DFT results

[optB88-vdW//r2SCAN+rVV10] methyl-functionalized amorphous SiO₂ (model of SiOCH) with 2.8 Si-CH₃/nm² and 1.4 OH/nm², inhibitor layer of 1,3-diisopropylimidazol-2-ylidene (bound by IiPr + H* → C9H17N2*), supercell area of 1.45 nm² (remark: r2SCAN+rVV10 missed its lab check on layers' densities and losses; one more molecule would fit; one patch of a glass that a learned potential made; the slab may have a lower form): ΔE_rxn per added molecule, 0 → 0.7 nm⁻² = -1.92 eV, ΔE_rxn per added molecule, 0.7 → 1.4 nm⁻² = -1.30 eV
[r2SCAN-D4//ωB97X-D3(BJ)] RuF + F⁻ channel of DEA to gaseous RuF₂ (remark: not checked against measurements): thermodynamic threshold (T = 0 K) = 2.15 eV
[LC-ωPBE-D3(BJ)/SMD//B3LYP-D4] In-O bond breaking by OH⁻(aq) in In₂O₃ modeled as an In(OH)₂(H₂O)-OIn(OH)₂(H₂O) cluster, 3 more waters included explicitly, 1 mol dm⁻³ etchant, proceeds by hydrolysis (remark: this method missed its lab check; includes the metal's uptake of water; the metal may hold too few waters; forms with a further bridge, which can be much lower, were left out): Gibbs free energy of the reactant complex relative to the separated reactants at 25 °C = -50.1 kJ mol⁻¹, Gibbs energy of the activated complex for indium–oxygen bond rupture minus that of the isolated reactants at 25 °C = -27.7 kJ mol⁻¹, ΔGPC relative to isolated reactants (T = 25 °C) = -33.7 kJ mol⁻¹
[RPBE] InPd (Pm-3m, No. 221) (remark: not checked against measurements): areal ballistic conductance for transport normal to the (001) plane = 0.820 ×10¹⁵ S/m², areal ballistic conductance for transport normal to the (110) plane = 0.813 ×10¹⁵ S/m², areal ballistic conductance for transport normal to the (111) plane = 0.838 ×10¹⁵ S/m², mean ballistic G/A, averaged over all planes = 0.820 ×10¹⁵ S/m²
[HSE06-D3(BJ)//r2SCAN+rVV10] bare noncrystalline HfO₂, reaction Hf(NEtMe)4 → Hf(NEtMe)3* + NEtMe* (Hf(NEtMe)4 = tetrakis(ethylmethylamido)hafnium), supercell area of 1.19 nm² (remark: r2SCAN+rVV10 missed its lab check on barriers; crowded by its periodic images; one patch of a glass that a learned potential made; the adsorbed molecule has a nearly broken bond): activation barrier from the adsorbed state = 0.37 eV
[r²SCAN] oxygen at the [1-10] tilt Σ3 (112) symmetric coincidence-site-lattice grain boundary in BCC Mo, best interstitial site found, one segregated atom per 0.73 nm² of boundary plane (remark: this method missed its lab check): energy change on moving the solute from an interstitial site in bulk Mo to the segregation site = -1.60 eV
[RPBE//rev-vdW-DF2] HN(CH₃)₂ on Al-terminated θ-CuAl₂(001) (remark: the same calculation in rev-vdW-DF2 missed its lab check on binding energies): adsorption Gibbs free energy ΔG_ads(T, p) at T = 200 °C and p = 10 Pa, harmonic approximation = 0.74 eV, adsorption Gibbs free energy ΔG_ads(T, p) at T = 300 °C and p = 10 Pa, harmonic approximation = 0.99 eV, adsorption Gibbs free energy ΔG_ads(T, p) at T = 400 °C and p = 10 Pa, harmonic approximation = 1.24 eV
[PBEsol on HSE06 geometries] beta-Ga₂O₃ (C2/m, No. 12), nickel incorporated on the gallium sublattice (Ni(Ga)), charge -1, spin 1, on the Ga site with 6 O at a mean 2.00 Å, about Cs symmetry, nucleus: Ga with 6 O at 1.90 to 2.12 Å, 3.02 Å from the atom with the most spin, mean of 2 alike: CQ(⁶⁹Ga) = -7.18 MHz, net unpaired spin inside the atomic Voronoi polyhedron = 0.000 electrons